Simulation summary

Task: estimate the optB88-vdW//rev-vdW-DF2 result for the reaction Ni(dmap)2(g) + Si2H6(g) → NiSi2(s) + Hdmap(g) + CH3N(CH3)CH2C(CH3)O(g) + 3 H2(g) (Hdmap: 1-dimethylamino-2-propanol, dmap: 1-dimethylamino-2-propoxide) (remark: this method missed its lab check, putting depositions too far uphill).
Answer: reaction energy without zero-point or thermal corrections -0.98 eV, reaction Gibbs energy at 200 °C with all gaseous species at partial pressures of 1 bar -3.24 eV, reaction Gibbs energy at 300 °C with all gaseous species at partial pressures of 1 bar -3.66 eV and reaction Gibbs energy at 400 °C with all gaseous species at partial pressures of 1 bar -4.09 eV

Q: What does optB88-vdW//rev-vdW-DF2 give for the gas-to-solid reaction forming one HfSi(s) from HfBr₄(g) and 3 SiH₃CH₃(g), with 2 SiBr₂(g), 3 H₂(g) and 3 CH₄(g) as by-products (remark: this method missed its lab check, putting depositions too far uphill)?
A: The reaction energy without zero-point or thermal corrections is 2.89 eV, the reaction Gibbs energy at 200 °C with all gaseous species at partial pressures of 1 bar is 0.66 eV, the reaction Gibbs energy at 300 °C with all gaseous species at partial pressures of 1 bar is 0.21 eV and the reaction Gibbs energy at 400 °C with all gaseous species at partial pressures of 1 bar is -0.25 eV.

Task: estimate the r2SCAN+rVV10//rev-vdW-DF2 result for the reaction WBr₅(gas) + 5/4 CH₃OH(gas) ⟶ W(solid) + 5/4 CO(gas) + 5 HBr(gas) (remark: this method missed its lab check, putting depositions too far uphill).
Answer: reaction energy without zero-point or thermal corrections 3.23 eV, reaction Gibbs energy at 200 °C with all gaseous species at partial pressures of 1 bar 0.09 eV, reaction Gibbs energy at 300 °C with all gaseous species at partial pressures of 1 bar -0.44 eV and reaction Gibbs energy at 400 °C with all gaseous species at partial pressures of 1 bar -0.96 eV

Q: What does r2SCAN+rVV10//rev-vdW-DF2 give for the reaction 3 MoH2Cp2(g) + 2 Si2Cl6(g) + 12 H2(g) → Mo3Si(s) + 3 SiCl4(g) + 15 C2H4(g) (remark: this method missed its lab check, putting depositions too far uphill)?
A: The reaction energy without zero-point or thermal corrections is -1.96 eV, the reaction Gibbs energy at 200 °C with all gaseous species at partial pressures of 1 bar is -3.09 eV, the reaction Gibbs energy at 300 °C with all gaseous species at partial pressures of 1 bar is -3.71 eV and the reaction Gibbs energy at 400 °C with all gaseous species at partial pressures of 1 bar is -4.27 eV.

Q: What does RPBE//rev-vdW-DF2 give for the reaction 5 TiCpCl3(g) + 27 SiHCl3(g) → Ti5Si3(s) + 24 SiCl4(g) + 5 CpH(g) + 11 H2(g) (remark: this method missed its lab check, putting depositions too far uphill)?
A: The reaction energy without zero-point or thermal corrections is 7.79 eV, the reaction Gibbs energy at 200 °C with all gaseous species at partial pressures of 1 bar is 5.11 eV, the reaction Gibbs energy at 300 °C with all gaseous species at partial pressures of 1 bar is 4.64 eV and the reaction Gibbs energy at 400 °C with all gaseous species at partial pressures of 1 bar is 4.17 eV.

Task: estimate the optB88-vdW//rev-vdW-DF2 result for the reaction RuCl2(CO)3(g) + Al(CH3)3(g) → RuAl(s) + 1/2 C2H6(g) + 2 CH3Cl(g) + 3 CO(g) (remark: this method missed its lab check, putting depositions too far uphill).
Answer: reaction energy without zero-point or thermal corrections 1.17 eV, reaction Gibbs energy at 200 °C with all gaseous species at partial pressures of 1 bar -0.86 eV, reaction Gibbs energy at 300 °C with all gaseous species at partial pressures of 1 bar -1.26 eV and reaction Gibbs energy at 400 °C with all gaseous species at partial pressures of 1 bar -1.65 eV

Q: What does rev-vdW-DF2 give for the reaction CoCp2(g) + 10 HCOOH(g) → Co(s) + 20 CO(g) + 15 H2(g) (remark: this method missed its lab check, putting depositions too far uphill)?
A: The reaction energy without zero-point or thermal corrections is 22.99 eV, the reaction Gibbs energy at 200 °C with all gaseous species at partial pressures of 1 bar is 3.14 eV, the reaction Gibbs energy at 300 °C with all gaseous species at partial pressures of 1 bar is -0.18 eV and the reaction Gibbs energy at 400 °C with all gaseous species at partial pressures of 1 bar is -3.51 eV.

Q: What does optB88-vdW//rev-vdW-DF2 give for the reaction Ni(dmap)2(g) + 3/2 [Al(CH3)2Cl]2(g) → NiAl(s) + 1/2 Al(dmap)(CH3)2(g) + 3/2 Al(dmap)Cl2(g) + 5 CH3(g) (dmap: 1-dimethylamino-2-propoxide) (remark: this method missed its lab check, putting depositions too far uphill)?
A: The reaction energy without zero-point or thermal corrections is 5.55 eV, the reaction Gibbs energy at 200 °C with all gaseous species at partial pressures of 1 bar is 1.94 eV, the reaction Gibbs energy at 300 °C with all gaseous species at partial pressures of 1 bar is 1.29 eV and the reaction Gibbs energy at 400 °C with all gaseous species at partial pressures of 1 bar is 0.65 eV.

Q: What does rev-vdW-DF2 give for the reaction Ir(hfac)(CO)2(g) + 10 H2O(g) → Ir(s) + 7 CO2(g) + 15/2 H2(g) + 6 HF(g) (hfac: hexafluoroacetylacetonate) (remark: this method missed its lab check, putting depositions too far uphill)?
A: The reaction energy without zero-point or thermal corrections is -0.28 eV, the reaction Gibbs energy at 200 °C with all gaseous species at partial pressures of 1 bar is -7.42 eV, the reaction Gibbs energy at 300 °C with all gaseous species at partial pressures of 1 bar is -8.58 eV and the reaction Gibbs energy at 400 °C with all gaseous species at partial pressures of 1 bar is -9.76 eV.

Q: What does rev-vdW-DF2 give for the reaction 2 Co(tmeda)Cl2(g) + SiCl4(g) + 4 H2(g) → Co2Si(s) + 2 tmeda(g) + 8 HCl(g) (tmeda: tetramethylethylenediamine) (remark: this method missed its lab check, putting depositions too far uphill)?
A: The reaction energy without zero-point or thermal corrections is 2.81 eV, the reaction Gibbs energy at 200 °C with all gaseous species at partial pressures of 1 bar is 0.48 eV, the reaction Gibbs energy at 300 °C with all gaseous species at partial pressures of 1 bar is 0.03 eV and the reaction Gibbs energy at 400 °C with all gaseous species at partial pressures of 1 bar is -0.42 eV.

Q: What does RPBE//rev-vdW-DF2 give for the reaction 3 HfI4(g) + 4 NH3(g) → Hf3N4(s) + 12 HI(g) (remark: this method missed its lab check, putting depositions too far uphill)?
A: The reaction energy without zero-point or thermal corrections is 8.97 eV, the reaction Gibbs energy at 200 °C with all gaseous species at partial pressures of 1 bar is 4.91 eV, the reaction Gibbs energy at 300 °C with all gaseous species at partial pressures of 1 bar is 4.38 eV and the reaction Gibbs energy at 400 °C with all gaseous species at partial pressures of 1 bar is 3.85 eV.

Q: What does rev-vdW-DF2 give for the reaction 2 Ni(CH₂CHCH₂)₂(g) + 3 SiH₂Cl₂(g) → Ni₂Si(s) + 2 SiHCl₃(g) + 4 CH₃CHCH₂(g) (remark: this method missed its lab check, putting depositions too far uphill)?
A: The reaction energy without zero-point or thermal corrections is -5.19 eV, the reaction Gibbs energy at 200 °C with all gaseous species at partial pressures of 1 bar is -5.76 eV, the reaction Gibbs energy at 300 °C with all gaseous species at partial pressures of 1 bar is -5.94 eV and the reaction Gibbs energy at 400 °C with all gaseous species at partial pressures of 1 bar is -6.11 eV.

Task: estimate the RPBE//rev-vdW-DF2 result for the reaction NiCl2(g) → NiCl2(s) (remark: this method missed its lab check, putting depositions too far uphill).
Answer: reaction energy without zero-point or thermal corrections -0.91 eV, reaction Gibbs energy at 200 °C with all gaseous species at partial pressures of 1 bar 0.09 eV, reaction Gibbs energy at 300 °C with all gaseous species at partial pressures of 1 bar 0.29 eV and reaction Gibbs energy at 400 °C with all gaseous species at partial pressures of 1 bar 0.48 eV

Task: estimate the optB88-vdW//rev-vdW-DF2 result for the reaction Ni(EtCp)2(g) + 4 AlH3(N(CH3)3)(g) → NiAl3(s) + Al(EtCp)(g) + EtCpH(g) + 4 N(CH3)3(g) + 11/2 H2(g) (EtCpH: 1-ethylcyclopentadiene) (remark: this method missed its lab check, putting depositions too far uphill).
Answer: reaction energy without zero-point or thermal corrections -1.07 eV, reaction Gibbs energy at 200 °C with all gaseous species at partial pressures of 1 bar -5.07 eV, reaction Gibbs energy at 300 °C with all gaseous species at partial pressures of 1 bar -5.86 eV and reaction Gibbs energy at 400 °C with all gaseous species at partial pressures of 1 bar -6.65 eV

Q: What does rev-vdW-DF2 give for the reaction 4 [Al(N(CH3)2)3]2(g) + TaBr5(g) → Al3Ta(s) + 5 Al(N(CH3)2)2Br(g) + 7 HN(CH3)2(g) + 7 CH3NCH2(g) (remark: this method missed its lab check, putting depositions too far uphill)?
A: The reaction energy without zero-point or thermal corrections is 16.42 eV, the reaction Gibbs energy at 200 °C with all gaseous species at partial pressures of 1 bar is 3.61 eV, the reaction Gibbs energy at 300 °C with all gaseous species at partial pressures of 1 bar is 1.14 eV and the reaction Gibbs energy at 400 °C with all gaseous species at partial pressures of 1 bar is -1.32 eV.

Task: estimate the optB88-vdW//rev-vdW-DF2 result for the reaction Mo(C6H6)2(g) + 24 H2O(g) → Mo(s) + 12 CO2(g) + 30 H2(g) (remark: this method missed its lab check, putting depositions too far uphill).
Answer: reaction energy without zero-point or thermal corrections 8.33 eV, reaction Gibbs energy at 200 °C with all gaseous species at partial pressures of 1 bar -5.50 eV, reaction Gibbs energy at 300 °C with all gaseous species at partial pressures of 1 bar -7.30 eV and reaction Gibbs energy at 400 °C with all gaseous species at partial pressures of 1 bar -9.19 eV